half-Heusler YNiSb, -3.6% biaxial (001) strain at constant perpendicular cell length by DFT-LDA -> strain energy per atom 49.78 meV atom⁻¹, average in-plane stress (tensile positive) -12.21 GPa
Sn2Pb2S2TeSe in Pm, +2.4% axial strain along [100] at fixed cross-section by r2SCAN+rVV10 -> strain energy per atom 2.020 meV atom⁻¹, tension-positive uniaxial stress 0.914 GPa
In3AlSb3As in Cm, -1.5% uniaxial strain along [100], other dimensions held by DFT-LDA -> strain energy per atom 2.028 meV atom⁻¹, tension-positive uniaxial stress -1.385 GPa
silicon-III, -3% (001) biaxial strain by PET-OMat-S (machine-learned potential) -> strain energy per atom 19.07 meV atom⁻¹, average in-plane stress (tensile positive) -5.620 GPa
CdI2-type germanium diiodide in P-3m1, +0.75% (0001) biaxial strain by rVV10 -> strain energy per atom 0.554 meV atom⁻¹, average in-plane stress (tensile positive) 0.321 GPa
MgGeN2 (magnesium germanium nitride) in P3m1, -1% strain applied along the [0001] axis by PET-MAD-S 1.6 (machine-learned potential) -> strain energy per atom 1.165 meV atom⁻¹, tension-positive uniaxial stress -3.030 GPa
CdHg4Se3Te2 in Imm2, -0.8% (001) biaxial strain by DFT (PBEsol) -> strain energy per atom 0.501 meV atom⁻¹, average in-plane stress (tensile positive) -0.327 GPa
CsIF6 in R-3, +2% biaxial strain in the (10-10) plane, other dimensions held by PET-MAD-S 1.6 (machine-learned potential) -> strain energy per atom 1.532 meV atom⁻¹, average in-plane stress (tensile positive) 0.603 GPa
CdTe (cadmium telluride), -0.8% strain applied along the [110] axis by DFT-LDA -> strain energy per atom 0.314 meV atom⁻¹, tension-positive uniaxial stress -0.354 GPa
CaBiS2Br in C2/m, +3% biaxial (010) strain at constant perpendicular cell length by WC -> strain energy per atom 10.68 meV atom⁻¹, average in-plane stress (tensile positive) 1.914 GPa
SiC (silicon carbide) in Imm2, -1.5% (001) biaxial strain by r2SCAN meta-GGA -> strain energy per atom 8.614 meV atom⁻¹, average in-plane stress (tensile positive) -8.244 GPa
Sr3Al2As4 in C2/c, +1.5% biaxial (100) strain at constant perpendicular cell length by PET-OMat-S (machine-learned potential) -> strain energy per atom 3.955 meV atom⁻¹, average in-plane stress (tensile positive) 1.485 GPa
rhombohedral lanthanum aluminum oxide in R-3c, -4.5% biaxial (0001) strain at constant perpendicular cell length by r2SCAN meta-GGA -> strain energy per atom 77.76 meV atom⁻¹, average in-plane stress (tensile positive) -28.70 GPa
Na3H2At in I4/mmm, -2% biaxial strain in the (001) plane by r2SCAN meta-GGA -> strain energy per atom 3.086 meV atom⁻¹, average in-plane stress (tensile positive) -1.234 GPa
Au (gold), +3% (111) biaxial strain by SevenNet-0 (machine-learned potential) -> strain energy per atom 5.626 meV atom⁻¹, average in-plane stress (tensile positive) 1.884 GPa
ordered Mg0.5Cd0.5Te in P-4m2, -1.2% (001) biaxial strain by LAK -> strain energy per atom 1.259 meV atom⁻¹, average in-plane stress (tensile positive) -0.458 GPa
Al5P2As2Bi in R3m, -0.5% biaxial strain in the (0001) plane by HSE06 hybrid DFT -> strain energy per atom 0.633 meV atom⁻¹, average in-plane stress (tensile positive) -0.822 GPa
WNi6Zn in P4/mmm, +2% (001) biaxial strain by PET-OMat-S (machine-learned potential) -> strain energy per atom 6.764 meV atom⁻¹, average in-plane stress (tensile positive) 4.416 GPa
HgZnSSe in P3m1, +2% biaxial strain in the (0001) plane by AM05 -> strain energy per atom 5.256 meV atom⁻¹, average in-plane stress (tensile positive) 1.756 GPa
AlBAs2 in R3m, -3% strain applied along the [1-100] axis by CHGNet 0.3.0 (machine-learned potential) (remark: doubtful: it relaxed to a cell whose proportions differ from the given one's by over 8%) -> strain energy per atom 3.314 meV atom⁻¹, tension-positive uniaxial stress -1.744 GPa
beta-bismuth tetratitanate, +1% strain applied along the [010] axis by PET-OMAD-S (machine-learned potential) -> strain energy per atom 0.887 meV atom⁻¹, tension-positive uniaxial stress 2.417 GPa
MgPb2SnS4 in P2/m, -1.2% strain applied along the [100] axis by SCAN+rVV10 -> strain energy per atom 0.635 meV atom⁻¹, tension-positive uniaxial stress -0.752 GPa
LaCu2InO4 in P-3m1, +1.5% (0001) biaxial strain by SevenNet-0 (machine-learned potential) -> strain energy per atom 3.076 meV atom⁻¹, average in-plane stress (tensile positive) 1.962 GPa
Cs2LiInCl6 in P-3m1, +1.5% axial strain along [1-100] at fixed cross-section by r2SCAN+D3(BJ)-ATM -> strain energy per atom 0.616 meV atom⁻¹, tension-positive uniaxial stress 0.455 GPa